[HSE06] Ag2Nb4O11 (space group Cc): electronic permittivity = 5.35, lowest optical vibration at Γ = 31 cm⁻¹, highest vibration at Γ, with the longitudinal shift = 909 cm⁻¹
[r2SCAN] Zn3Mo2O9 (space group P21/m): electronic permittivity = 3.49, lowest optical vibration at Γ = 60 cm⁻¹, highest vibration at Γ, with the longitudinal shift = 1006 cm⁻¹
[r2SCAN] InGa2AlO6 (space group C2/c): electronic permittivity = 3.66, lowest optical vibration at Γ = 82 cm⁻¹, highest vibration at Γ, with the longitudinal shift = 812 cm⁻¹
[HSE06] Bi2Ti4O11 (space group C2/m): electronic permittivity = 5.55, lowest optical vibration at Γ = -63 cm⁻¹, highest vibration at Γ, with the longitudinal shift = 991 cm⁻¹
[r2SCAN] Sr4Cu2O7 (space group P21/c): electronic permittivity = 6.64, lowest optical vibration at Γ = 94 cm⁻¹, highest vibration at Γ, with the longitudinal shift = 700 cm⁻¹
[r2SCAN] RbYO2 (space group R-3m): electronic permittivity = 3.44, lowest optical vibration at Γ = 76 cm⁻¹, highest vibration at Γ, with the longitudinal shift = 521 cm⁻¹
[r2SCAN] Hf3GeO8 (space group I-42m): electronic permittivity = 4.52, lowest optical vibration at Γ = 89 cm⁻¹, highest vibration at Γ, with the longitudinal shift = 795 cm⁻¹
[r2SCAN] Ca2ZnSi2O7 (space group P-421m): electronic permittivity = 2.88, lowest optical vibration at Γ = 55 cm⁻¹, highest vibration at Γ, with the longitudinal shift = 1091 cm⁻¹